Simulation summary

At the CHGNet 0.3.0 (machine-learned potential) level, SrZnCdF6 (P312) (+1% biaxial strain in the (0001) plane) shows an energy relative to the unstrained cell of 0.640 meV/atom and a mean in-plane stress, positive in tension of 0.625 GPa.
According to DFT-r2SCAN, CGe2Hf3Pt3 (I-4m2, no. 119) has a lowest optical phonon at the zone centre (negative if imaginary) of 51.53 cm⁻¹.
According to vdW-DF-C09, F8MoOW (Cm, no. 8) (remark: doubtful: the gap is so narrow that the bands may be inverted) has a mean electron mass of 3.25 m_e.
At the DFT-PBEsol level, SrCaAgSb (strontium calcium silver antimonide) (F-43m, no. 216) shows a shear modulus (Hill average) of 25.36 GPa, a Young's modulus (Hill average) of 63.26 GPa, an elastic constant C11 of 79.08 GPa, an elastic constant C12 of 23.02 GPa, an elastic constant C44 of 23.72 GPa and a Poisson's ratio (Hill average) of 0.247.
According to PET-OMat-S (machine-learned potential), full-Heusler Co2ScSn (+3% biaxial strain in the (001) plane) has an energy relative to the unstrained cell of 18.73 meV/atom and a mean in-plane stress, positive in tension of 6.483 GPa.
At the r2SCAN+D3(BJ) level, Mo3SnS7Te (P3m1) shows a lowest optical phonon at the zone centre (negative if imaginary) of 16.12 cm⁻¹.
At the r2SCAN+SOC level, intermetallic LaAg4 (I4/mmm, no. 139) shows a computed band gap of 0.00 eV.
At the DFT-r2SCAN level, Al2O3 (aluminum oxide) (Pnma, no. 62) shows a density of 3.164 g/cm³, a mean distance to the nearest neighbour of 1.782 Å, a lattice constant a of 5.367 Å, a lattice constant b of 2.797 Å, a lattice constant c of 14.26 Å and a mean distance from the Al site to its first shell of neighbours of 2.233 Å. In the lab, Al2O3 (α (corundum), R-3c) shows a density of 3.97 g/cm³ (298 K).
According to LAK, CaO2SSn (P4mm, no. 99) has an energy of formation of -2.18 eV/atom.
At the DFT-HSE06 level, B2MgS3Se (Cm, no. 8) (+2.25% biaxial strain in the (100) plane) shows a lowest optical phonon at the zone centre (negative if imaginary) of 101.7 cm⁻¹.
According to PET-MAD-S 1.6 (machine-learned potential), HfZrO4 (hafnium zirconium oxide) (Cmmm, no. 65) has an energy relative to the P-4m2 structure of 17.95 meV/atom.
According to DFT-r2SCAN, O4PSb (Cmcm, no. 63) has a volume of 13.7 Å³/atom.